First-principles data

amorphous InGaZnO4 of low density (5.53 g/cm³), O atom (bonded to 3 In and 1 Zn; 3.63 Å from the defect) at interstitial H (charge +1; as a hydroxyl; nearest metals Zn at 2.5 Å, In at 2.6 Å, In at 2.6 Å, In at 2.7 Å and Ga at 2.9 Å)
functional: HSE06 on r²SCAN geometries
remark: such values missed their lab check; a learned potential made the glass
¹⁷O QCC (C_Q): -3.07 MHz